Computed values

When alpha-AlCuCl4 (shear strain of +1.5% between the [001] and [110] directions) is calculated with PBEsol (remark: without LO-TO splitting), the highest optical phonon frequency at Γ is 500 cm^-1.

We ran MACE-MPA-0+D3(BJ) (machine-learned potential) on AlYSc2O6 (space group R3) (remark: without LO-TO splitting) and found that its highest optical phonon frequency at Γ is 673 cm^-1.